Computed values

At the r2SCAN+SOC level, HfZr9Ga6O2 (Amm2, orthorhombic) (small pair separation) (remark: doubtful: it includes the strain energy of another functional's geometry) shows a pair interaction energy E_int (negative values indicate attraction) of -0.003 eV.
At the MACE-MPA-0 (machine-learned potential) level, YSi (Cmcm, orthorhombic) shows a B_0 of 77 GPa.
At the HISS+SOC level, the (010) surface of SrMg2O3 (Immm) (6.2 Å film) shows an electron affinity χ of 1.32 eV.
According to r²SCAN, a W atom occupying a Bi lattice site in Ba2AlBiO6 (Fm-3m, cubic) (sublattice concentration 1/4) has a lattice parameter a of 8.135 Å, an average nearest-neighbor distance at the 6-coordinate dopant site of 1.946 Å and a relative change in volume per atom of 0.145 %.
According to HSE06+D3(BJ), a Cl atom occupying a S lattice site (site 3 of 4) in HfZrS2Se2 (P3m1, trigonal) (sublattice concentration 1/12) (remark: doubtful) has a calculated largest eigenvalue gap in the neighborhood of the Fermi level of 0.890 eV, a net μ_spin per cell of 0.500 Bohr magnetons and a largest atomic spin magnetic moment of 0.105 Bohr magnetons.
According to PBEsol+D3(BJ), the (100) surface of Cd3Zn2Se2Te3 (Imm2) (8.7 Å film) (remark: doubtful: it includes the strain energy of another functional's geometry) has a surface energy per unit area of 0.48 J/m².
According to PBEsol, a neutral missing Ge atom in Sr3Ga3Ge2TaO14 (P321, trigonal) (simulation box of 46 atoms) has a net μ_spin per cell of 2 Bohr magnetons and a largest atomic spin magnetic moment of 0.937 Bohr magnetons.
At the HSE06 level, the (100) surface of Cd3Hg2S3Se2 (C2) (4.7 Å film) shows an ionization potential (IP) of 6.39 eV.
According to SevenNet-0 (machine-learned potential), a neutral Cu interstitial in CsAgO (I4/mmm) (36-atom cell, from the pure elements) has a formation enthalpy of 0.80 eV.
According to MACE-MPA-0 (machine-learned potential), an Ir atom occupying a Pd lattice site in CsPdF6 (R-3m, rhombohedral) (sublattice concentration 1/8) has a substitution energy of -3.11 eV.
At the r2SCAN+SOC level, a Sb atom occupying a P lattice site (next to 3 Al and 1 In) in InAl5N3P3 (P3m1, trigonal) (sublattice concentration 1/12) shows a substitution energy of 2.41 eV.
According to PBEsol, La4AgAl (P4/mmm, tetragonal) has a density of states within about 0.4 eV of the Fermi energy of 1.109 states/eV per atom.
At the r²SCAN level, a Li atom occupying a Hg lattice site (site 2 of 2) in SnHg3Se4 (I-42m, tetragonal) (sublattice concentration 1/12) shows a substitution energy of -2.03 eV.
According to r²SCAN, a (100) slab of Ti2Pd2In (P4/mbm, tetragonal) (t_film = 3.7 Å) has a density of states within about 0.2 eV of the Fermi energy of 1.342 states/eV per atom.
At the PBEsol level, a neutral missing O atom (next to 1 Fe) in LiSr4Fe3O12 (Im-3m, cubic) (simulation box of 40 atoms) shows a density of states within about 0.4 eV of the Fermi energy of 0.183 states/eV per atom, a spin polarization near E_F of -0.65 % and a largest atomic spin magnetic moment of 2.476 Bohr magnetons.
According to BEEF-vdW, Fe4Co3 (R-3m, rhombohedral) has a magnetic moment of 2.27 μB/atom.
According to r²SCAN, a neutral missing Al atom (14-fold site) in YAg4Al8 (C2/m, monoclinic) (vs. pure elements, 26 atoms/cell) has a formation enthalpy of 0.43 eV.
At the M06-SX level, 2H-BaNiO3 (P63/mmc, hexagonal) shows a calculated largest eigenvalue gap in the neighborhood of the Fermi level of 3.641 eV and a calculated energy of the lowest unoccupied state relative to the highest occupied state of 3.641 eV.
According to PBEsol, a (100) slab of Sr2PtZn (P21/m, monoclinic) (t_film = 17.3 Å) has a surface energy per unit area of 0.57 J/m².
At the HSE06 level, Hg substituting for Ag in Cr2AgS4 (I41/amd) (1 in 4) shows a density of states within about 0.4 eV of the Fermi energy of 0.247 states/eV per atom, a spin polarization near E_F of 51.00 %, a net μ_spin per cell of 21.43 Bohr magnetons and a largest atomic spin magnetic moment of 2.917 Bohr magnetons.
According to HSE06, a (010) slab of Li3Tl2Br5 (C2/m, monoclinic) (t_film = 8.3 Å) has an average nearest-neighbor distance ⟨d_NN⟩ of 2.620 Å, a separation of the film's two opposite outermost atomic planes of 7.234 Å and a shortest interatomic contact of 2.410 Å.
At the r²SCAN level, a neutral He interstitial defect in La6AsP2Se3 (C2/m, monoclinic) (simulation box of 36 atoms) shows a largest displacement magnitude among host-lattice atoms of 0.073 Å.
According to r2SCAN+rVV10, Bi2Fe4SO8 (Pm) (close pair) (remark: not the ground state; doubtful: it includes the strain energy of another functional's geometry) has a pair interaction energy E_int (negative values indicate attraction) of 1.242 eV.
At the GAM level, Br substituting for Se (next to 2 Ti and 1 Zr) in a sheet of HfZrTi2Se8 (1 in 32) (remark: doubtful: it includes the strain energy of another functional's geometry) shows a substitution energy of -0.88 eV.